Formula & Symmetry & System & Theory & Result \\
\hline
YGeO$_{3}$ & P4$_{1}$2$_{1}$2, tetragonal & - & r2SCAN & volume per atom 13.7 A^3/atom \\
Si$_{2}$B$_{11}$P & Cm, monoclinic & - & diffusion Monte Carlo on cohesion (with LDA's fixed nodes, against r2SCAN) & DMC correction to the cohesive energy -0.13 eV/atom \\
La5Rh3Se2 & R-3m & (01-12) surface & r2SCAN & surface formation energy 0.82 J/m² \\
gallium rhodium oxide Ga$_{3}$RhO$_{6}$ & R3, rhombohedral & - & HSEsol & calculated min. direct gap 4.10 eV; calculated energy gap including spin-orbit interaction 3.82 eV; crystal density 7.04 g/cm³; ΔE vs. competing phases 31 meV/atom \\